Calculated properties

Q: What does PBEsol give for hexagonal AuSnY [P63mc, #186]?
A: The min. optical phonon freq. at Γ (imag. as negative) is 65.68 1/cm.

Task: estimate the PET-OMat-S (machine-learned potential) result for orthorhombic AlIn3P3Sb [Pmm2, #25] (on the lattice of In3AlAs3Sb).
Answer: min. optical phonon freq. at Γ (imag. as negative) 61.97 1/cm

Task: estimate the r2SCAN result for trigonal As3Ga2In4Sb3 [P3m1, #156] (+1% uniaxial strain along [1-100]).
Answer: min. optical phonon freq. at Γ (imag. as negative) 25.60 1/cm

Q: What does HISS give for cubic perovskite SrFeO3 [Pm-3m] (+4.5% uniaxial strain along [001])?
A: The min. optical phonon freq. at Γ (imag. as negative) is 148.1 1/cm.

Q: What does r2SCAN give for rhombohedral Ga3In2P4Sb [R3m, #160] (+0.8% biaxial strain in the (0001) plane)?
A: The min. optical phonon freq. at Γ (imag. as negative) is 39.86 1/cm.

Task: estimate the r2SCAN result for Na2Ag3Br5 [C2/m].
Answer: min. optical phonon freq. at Γ (imag. as negative) 37.96 1/cm, ⟨ε∞⟩ 4.026 and static refractive index n(0) averaged over directions 2.006

Task: estimate the PET-OMAD-S (machine-learned potential) result for orthorhombic TaW3 [Immm, #71].
Answer: min. optical phonon freq. at Γ (imag. as negative) 137.1 1/cm

Task: estimate the PBEsol result for triclinic ordered MgAs0.5P3.5 [P1, #1] (+2% biaxial strain in the (001) plane, other dimensions held).
Answer: min. optical phonon freq. at Γ (imag. as negative) 101.5 1/cm

Task: estimate the PBEsol result for cubic ordered Sr0.75Ca0.25O [Pm-3m, #221] (-1% uniaxial strain along [001]).
Answer: min. optical phonon freq. at Γ (imag. as negative) 52.60 1/cm

Q: What does HSE06 give for alpha′-Ag3In [Pm-3m, #221] (+1.8% shear strain between [110] and [001])?
A: The min. optical phonon freq. at Γ (imag. as negative) is 90.42 1/cm.

Task: estimate the PBEsol result for tetragonal LaTi2Zn4 [I4/mmm, #139].
Answer: min. optical phonon freq. at Γ (imag. as negative) 103.7 1/cm, e-ph resistivity at room temperature (I ∥ ab) 35.28 micro-ohm cm, phonon contribution to the c-axis resistivity at room temperature 15.30 micro-ohm cm, electron-phonon coupling strength λ 0.274 and mean free path of electrons at room temperature 5.881 nm

Task: estimate the r2SCAN result for orthorhombic As2In3P [Pmm2, #25].
Answer: min. optical phonon freq. at Γ (imag. as negative) 42.45 1/cm, average κL at room temperature 29.51 W m⁻¹ K⁻¹ and directionally averaged lattice thermal conductivity at room temperature without isotope scattering 29.57 W m⁻¹ K⁻¹